DFT results

Si, Ni_Si, charge -1, spin 1/2, about Cs symmetry, nucleus: Si with 1 Ni at 2.27 Å and 3 Si at 2.35 to 2.39 Å, 2.27 Å from the atom with the most spin, mean of 2 alike by PBEsol on HSE06 geometries (remark: not the lowest state that a search found; the ground state is unsure; the isotropic part lacks core polarization) → ²⁹Si a_iso -84.6 MHz, axial component b of the ²⁹Si hyperfine tensor (A∥ = a + 2b) -12.0 MHz